The Be_Ga-Li_Ga complex in β-gallium sesquioxide (C2/m) (charge -2, spin 1/2, on the Ga site with 4 O at a mean 1.84 Å and the Ga site with 6 O at a mean 2.00 Å, about C1 symmetry, nucleus: Ga with 4 O at 1.82 to 1.86 Å, 3.57 Å from the atom with the most spin) was studied in HSE06 (remark: the isotropic part lacks core polarization), where its ⁶⁹Ga principal hyperfine coupling constant (smallest in magnitude) equals -6.95 MHz, its middle principal value of A(⁶⁹Ga) by magnitude equals -7.99 MHz and its ⁶⁹Ga A-tensor eigenvalue of largest magnitude equals -8.19 MHz. The point defect W_Ga in wurtzite gallium mononitride (P63mc) (charge +2, spin 1/2, about Cs symmetry, nucleus: Ga with 4 N at 1.93 to 2.03 Å, 3.28 Å from the atom with the most spin) was studied in HSE06 (remark: the isotropic part lacks core polarization), where its ⁶⁹Ga principal hyperfine coupling constant (smallest in magnitude) equals 93.4 MHz, its middle principal value of A(⁶⁹Ga) by magnitude equals 94.1 MHz and its ⁶⁹Ga A-tensor eigenvalue of largest magnitude equals 115 MHz.